First-principles data

| formula | space group | method | density of states within about 0.4 eV of the Fermi level [states/eV per atom] |
|---|---|---|---|
| tetragonal SrMg6Al2 | P4/mmm, #123 | r2SCAN+SOC | 0.372 |